Compound & Case & Theory & Remark & Result \\
\hline
otherwise H-passivated 4H-SiC(0001) surface with bilayer-high steps & reaction F* + H* → HF(g) (recombinative desorption) at an atom of a step's edge and a top atom bonded to it (C-F and Si-H), 2.62 nm² supercell & ωB97M-V//r2SCAN+rVV10 & r2SCAN+rVV10 missed its lab check on barriers & activation energy 3.58 eV; reverse activation barrier measured from the adsorbed final state 2.69 eV \\
Si0.5Ge0.5(100), with OH on each dimer's Si and H on its Ge, on alternate sides of the row & reaction O-H* + SiMe3(NMe2) → O-SiMe3* + HNMe2 (first ligand exchange), 1.22 nm² supercell & RPBE//r2SCAN+rVV10 & r2SCAN+rVV10 missed its lab check on barriers; one random arrangement of the alloy & activation energy from the adsorbed state 0.73 eV; transition state energy with respect to the isolated reactants 0.71 eV; reverse activation barrier measured from the adsorbed final state 1.25 eV \\
densified a-SiO2 & reaction Si-O + H2O → Si-OH + H-O of one molecule with one Si-O bond, a single typical 1.61 Å bond between the attacked Si (bound to 4 O) and the leaving O (bound to 2 Si, bond angle 143°) & rev-vdW-DF2 on r2SCAN+rVV10 geometries & barely checked against measurements; the glass is a bond-switching model; other bonds change too; probably about 0.2 eV too low, to judge by coupled cluster on molecules; includes the molecule's move from another atom, where it may react more easily & activation barrier ΔE‡ referenced to the molecule's most stable precursor state at the bond 1.12 eV \\
bare Mo(110) slab & reaction Al(iBu)3 → C12H26Al* + H* (by C-H scission; Al(iBu)3 = triisobutylaluminium), surface cell area 1.54 nm² & RPBE//r2SCAN+rVV10 & r2SCAN+rVV10 missed its lab check on barriers; a lower path may exist & activation barrier from the adsorbed state 0.57 eV; TS energy relative to separated reactants 0.51 eV \\